Computed values

Q: What does DFT-r2SCAN give for monoclinic YBi<sub>3</sub>Mo<sub>2</sub>O<sub>12</sub> [C2/c]?
A: The mean Bader atomic volume of yttrium is 12.8 Å³, the mean Bader atomic volume of bismuth is 17.9 Å³, the mean Bader atomic volume of molybdenum is 10.1 Å³ and the mean Bader atomic volume of oxygen is 14.5 Å³.

Task: estimate the DFT-r2SCAN result for monoclinic Mg<sub>2</sub>ScNb<sub>3</sub>N<sub>6</sub> [C2/m].
Answer: mean Bader atomic volume of magnesium 4.6 Å³, mean Bader atomic volume of scandium 8.5 Å³, mean Bader atomic volume of niobium 10.7 Å³ and mean Bader atomic volume of nitrogen 12.9 Å³